Calculated properties

formula	symmetry	case	measured	method	remark	result
Al5CuMoW	#123	neutral Cu monovacancy (V_Cu), supercell of 32 atoms	-	PBE	-	average DOS within approximately ±0.4 eV of the Fermi level 0.189 states/eV per atom
In4SbAs3	#215	-	-	WC	doubtful	largest normal-mode wavenumber at the simulation cell's Brillouin-zone center 202.5 cm^-1
Al	#225	-	bulk modulus = 70 GPa (typical value)	PET-OMat-S (machine-learned potential)	-	K0 76 GPa
W2GeSi3	#65	(010) facet, 4.0-Å-thick slab	-	r2SCAN+SOC	-	work function 4.5 eV
MnLaSi2	#63	(001) facet, 8.0-Å-thick slab	-	r2SCAN+rVV10	-	average DOS within approximately ±0.2 eV of the Fermi level 0.536 states/eV per atom; spin polarisation near the Fermi level -4.25 %; largest atomic spin magnetic moment 3.367 Bohr magnetons
HfTiO4	I-4m2	-	-	LDA	-	theoretical direct gap Eg,dir 2.537 eV
Si2GeO6	#5	-	-	PBE	-	a-axis length 8.807 Å; b-axis lattice constant 5.005 Å; cell parameter along the c axis 5.575 Å
HgCd2S2Se	#156	(11-20) facet, 8.6-Å-thick slab	-	WC	-	E_vac − E_VBM 5.8 eV
cassiterite (SnO2)	-	neutral F in an interstitial position (F_i), supercell of 24 atoms	-	PBEsol	-	cell spin magnetic moment 1 Bohr magnetons; largest atomic spin magnetic moment 0.323 Bohr magnetons
3R-WS2	#160	-	WS2 (hexagonal, P63/mmc): formation enthalpy = -259.4 kJ/mol (298 K)	r2SCAN+D3(BJ)-ATM	-	ΔEf -1.0 eV atom⁻¹
PdTeSe	#156	(11-20) facet, 7.9-Å-thick slab	-	r2SCAN	-	average DOS within approximately ±0.2 eV of the Fermi level 0.480 states/eV per atom
LiNbO3-type TaLiO3	-	(11-20) facet, 5.1-Å-thick slab	-	PBEsol	-	E_vac − E_VBM 6.3 eV
Mo2W2Ta	#42	(010) facet, 6.8-Å-thick slab	-	PBE	-	average DOS within approximately ±0.2 eV of the Fermi level 1.024 states/eV per atom
ZnCdMgTe3	#156	Sb dopant on a Te site (Sb_Te) (next to 4 Cd), 1 of 18 replaced	-	PBEsol	doubtful: the moment doesn't fit the electron count, so bands are partly filled on this k-mesh	cell spin magnetic moment 0.556 Bohr magnetons; largest atomic spin magnetic moment 0.086 Bohr magnetons
rutile TiO2	-	-	band gap = 3.02 eV (rutile, indirect)	HSE06	-	theoretical energy gap 3.3 eV
alpha-Zr	-	-	-	PBEsol	-	average DOS within approximately ±0.4 eV of the Fermi level 1.096 states/eV per atom
SnMn3	#194	(0001) facet, 6.5-Å-thick slab	-	LDA	-	work function 4.5 eV
Al2ZnNi	#11	-	-	PBE	-	smallest interatomic separation 2.427 Å
Cd3ZnMg2O6	#8	-	-	r2SCAN	-	theoretical energy gap 1.0 eV
WN	#186	-	-	optB88-vdW	-	average DOS within approximately ±0.4 eV of the Fermi level 0.659 states/eV per atom
Ge3N4	#159	O dopant on a N site (O_N) (site 2 of 4), 1 of 16 replaced	-	LDA	doubtful	cell spin magnetic moment 0.009 Bohr magnetons; largest atomic spin magnetic moment 0.000 Bohr magnetons
AuPt3	#15	(001) facet, 6.9-Å-thick slab	-	PBEsol	-	avg. NN distance rNN 2.743 Å; vertical distance between the film's topmost and bottommost nuclei 4.924 Å; smallest interatomic separation 2.710 Å
cubic ZrN	-	(001) facet, 11.4-Å-thick slab	-	BLYP	-	average DOS within approximately ±0.2 eV of the Fermi level 0.361 states/eV per atom
D1a Ni4Mo	-	-	-	PBEsol	-	average DOS within approximately ±0.2 eV of the Fermi level 1.019 states/eV per atom
LiHS	Pcca	neutral H vacancy (site 2 of 2), 48-atom cell	-	PBE	-	cell spin magnetic moment 1 Bohr magnetons; largest atomic spin magnetic moment 0.408 Bohr magnetons
tetradymite (Bi2Te2S)	R-3m	sheet, 2 layers	-	r2SCAN+D3(BJ)	-	cleaving energy 0.3 J m⁻²
Al3BN4	#215	-	-	PBEsol+D3(BJ)	doubtful: it includes the strain energy of another functional's geometry	ΔEf -1.3 eV atom⁻¹
CoAg	R-3m	(11-20) surface, 9.5 Å film	-	PBE	-	magnetic moment per atom 0.9 μ_B/atom
Li2AuGe	F-43m	neutral Li vacancy (next to 4 Ge and 4 Li), 32-atom cell	-	LAK	-	average DOS within approximately ±0.4 eV of the Fermi level 0.253 states/eV per atom
ScYLa2O6	#146	-	-	PBE	doubtful	electron effective mass 1.26 m_e
MoWN2	#156	Nb dopant on a W site (Nb_W) (site 2 of 2), 1 of 8 replaced	-	PBE	-	average DOS within approximately ±0.4 eV of the Fermi level 0.415 states/eV per atom
Ni2CoMn	#216	-	-	PBEsol	-	a-axis length 5.596 Å; density 8.766 g/cm^3; avg. NN distance rNN 2.423 Å; smallest interatomic separation 2.423 Å